First-principles data

We ran DFT-LDA on Hf0.5Zr0.5O2 in the polar orthorhombic phase (space group Pca2_1, No. 29) with uncompensated V_O on 6.25% of O sites (fully relaxed, one Hf16Zr16O60 special quasirandom structure (SQS), single-domain, x_1 along the long axis and x_3 along P, with P referenced to fluorite) (remark: not checked against measurements) and found that its stress-form piezoelectric constant (e33) is -2.40 C m⁻², its stress-form piezoelectric constant (e31) is -1.04 C m⁻², its stress-form piezoelectric constant (e32) is -1.45 C m⁻², its stress-form piezoelectric constant (e15) is -0.15 C m⁻² and its stress-form piezoelectric constant (e24) is 0.72 C m⁻².
When the reaction [C2H5O]* + Ru(tmm)(CO)3 → [C2H5O]Ru(tmm)(CO)2* + CO (Ru(tmm)(CO)3 = tricarbonyl(trimethylenemethane)ruthenium) at a full inhibitor layer of ethanol (bound by EtOH → C2H5O* + ½ H2; 5.9 per nm²), less one molecule per cell, on clean (110) facet of Mo (1.54 nm² periodic slab model) is calculated with optB88-vdW//r²SCAN+rVV10 (remark: not checked against measurements; the reference layer relaxed to a lower form), the ΔE_r for non-interacting reactants going to non-interacting products is -0.23 eV.
When Al:HfO2, monoclinic P21/c, with Al on 6.25% of cation sites, compensating V_O on 1.56% and uncompensated V_O on 3.12% of O sites (0 GPa, Hf30Al2O61 quasirandom supercell, single configuration) is calculated with r²SCAN+rVV10 (remark: not checked against measurements), the B_H is 190 GPa and the shear modulus (Voigt–Reuss–Hill average) is 94 GPa.
When an O atom (bonded to 2 In, 1 Ga and 1 Zn; 2.89 Å from the defect) at interstitial H (charge +1; as a hydroxyl; nearest metals Zn at 2.5 Å, Zn at 2.6 Å, Ga at 2.7 Å, In at 2.7 Å and In at 2.9 Å) in a-InGaZnO (In:Ga:Zn = 2:2:1) is calculated with LAK on r²SCAN geometries (remark: such values missed their lab check; a learned potential made the glass), the nuclear quadrupole coupling constant C_Q of ¹⁷O is -2.11 MHz.
We ran DFT-LDA on a 3-layer stack of α-In2Se3 (fourfold side down) in AbBcA BaAcB AbBcA stacking (bottom-up stacking notation, uppercase anions) (remark: not checked against measurements; rough, as the gap is nearly or fully closed) and found that its interlayer spacing between layers 1 and 2 from the bottom (nearest atomic planes) is 2.850 Å and its interlayer spacing between layers 2 and 3 from the bottom (nearest atomic planes) is 2.851 Å.
When Gd on C's site in 3C-SiC (F-43m) is calculated with DFT (r2SCAN), the QTAIM charge of the Gd atom with the defect in the +4 charge state is 1.52 e, the QTAIM charge of the Gd atom with the defect in the +3 charge state is 1.43 e, the QTAIM charge of the Gd atom with the defect in the +2 charge state is 1.34 e and the QTAIM charge of the Gd atom with the defect in the 0 charge state is 1.17 e.
When cubic Laves phase Al2La (Fd-3m) ((111) top surface, current in that plane and perpendicular to [10-1], single crystal with fully diffuse surfaces) is calculated with r²SCAN + a Boltzmann size-effect model (remark: not checked against measurements; its bulk resistivity comes from a calculation that missed its lab check), the resistivity at 295 K for a film thickness of 5 nm is 67.5 μΩ cm, the resistivity at 295 K for a film thickness of 10 nm is 59.1 μΩ cm and the resistivity at 295 K for a film thickness of 20 nm is 55.1 μΩ cm.
We ran RPBE on r²SCAN+rVV10 geometries on single Ag atom on freestanding 1H-MoS2 monolayer with one S vacancy in the top S layer (remark: the same calculation in r2SCAN+rVV10 missed its lab check) and found that its −ΔE_ads at the most stable site, relative to the free atom is 1.47 eV, its transition-state energy relative to the isolated atom, for passage through the sheet is 4.93 eV, its energy at the global minimum site vs. adatom on the pristine sheet is -1.31 eV and its transition-state energy for passing through the sheet, relative to an adatom on the pristine sheet is 5.09 eV.
We ran r²SCAN+rVV10 on ethyl thiol on an unpassivated titanium (0001) surface (not dissociated, surface concentration 0.84E14 cm-2) (remark: the slab's magnetism is unchecked; the slab's magnetism is probably much exaggerated; at best metastable, as a reacted form is lower in r2SCAN+rVV10) and found that its shortest bond from adsorbate S to surface Ti is 2.45 Å, its largest Δr(S–C) upon adsorption is 0.039 Å and its largest Δr(S–H) upon adsorption is 0.030 Å.
We ran r²SCAN-D4/SMD//B3LYP-D4 on the aqueous cleavage of the Si-Si bond of Si(BH3⁻)(SiH3)(OH)-SiH3 (a cluster model of silicon with boron) by OH⁻ (1 M etchant, 3 more waters treated explicitly, associative channel) (remark: this method missed its lab check; in ωB97M-V/SMD it lies below a neighboring minimum, so is no barrier from that side; continuum solvation is poor at so high a charge) and found that its ΔG_TS2 (Si-Si breaking, T = 25 °C, relative to the free reactants) is 70.4 kJ mol⁻¹.
We ran DD-r²SCAN on a vacancy of Ga next to a vacancy of O in InGaZnO4 (P2/m) (with its cations ordered, in its lowest form at each charge) (remark: not checked against measurements) and found that its lowest diagonal component of the elastic dipole tensor in its principal axes, for charge state -1 and a Fermi level at the valence band edge (positive if it swells the crystal) is -1.5 eV, its middle eigenvalue of the elastic dipole tensor, charge state -1, E_F at the valence band maximum (positive for lattice expansion) is 7.8 eV and its largest principal value of the elastic dipole tensor in charge state -1 with the Fermi level at the VBM (positive for lattice expansion) is 9.3 eV.
When Sc on Ga's site next to a vacancy of Ga in wurtzite GaN (P63mc) (net spin 3 μB at charge 0 and 2 μB at charge -1) is calculated with r²SCAN + one-dimensional multiphonon theory with HSE06 coupling (remark: the spin is unsure; from an extrapolated curve; such values missed their lab check badly, and real capture can be far faster), the direct multiphonon electron capture cross-section at 300 K, charge state 0 is 5.4e-24 cm².
We ran hybrid DFT (HSE06) on C on As's site in CuAu-ordered GaAlAs2 (P-4m2) (an ordered alloy) and found that its distance between C and its nearest neighbor Al in the -1 charge state is 2.01 Å and its carbon displacement from the lattice site in the -1 charge state is 0.03 Å.
We ran r²SCAN + a Boltzmann size-effect model on YNi2Ge2 (I4/mmm) ((110) single crystal, in-plane transport perpendicular to [1-11], fully diffuse surface scattering (p = 0)) (remark: not checked against measurements; its bulk resistivity comes from a calculation that missed its lab check) and found that its resistivity at 295 K for a film thickness of 5 nm is 36.0 μΩ cm, its resistivity at 295 K for a film thickness of 10 nm is 30.7 μΩ cm and its resistivity at 295 K for a film thickness of 20 nm is 28.0 μΩ cm.
We ran LAK on r²SCAN geometries on an O atom (bonded to 2 Ga and 2 Zn; 3.55 Å from the defect) at an O vacancy holding one H (charge +1; as H on metal; the missing O was bonded to 1 Ga and 3 Zn; nearest metals Ga at 1.8 Å, Zn at 1.9 Å, Zn at 2.4 Å, Zn at 3.0 Å and Zn at 3.2 Å) in amorphous gallium-zinc oxide (1:2 Ga:Zn) (remark: such values missed their lab check; a learned potential made the glass) and found that its nuclear quadrupole coupling constant C_Q of ¹⁷O is 3.52 MHz.
We ran LAK on r²SCAN geometries on an O atom (bonded to 1 In and 3 Zn; 3.00 Å from the defect) at an O vacancy (charge 0; the missing O was bonded to 1 In and 3 Zn; nearest metals Zn at 1.5 Å, Zn at 1.7 Å, Zn at 1.7 Å, Zn at 2.7 Å and In at 3.0 Å) in amorphous indium-zinc oxide (1:1 In:Zn) (remark: such values missed their lab check; a learned potential made the glass; it may ionize in a larger cell; includes a lasting rearrangement of the glass) and found that its nuclear quadrupole coupling constant C_Q of ¹⁷O is 2.23 MHz.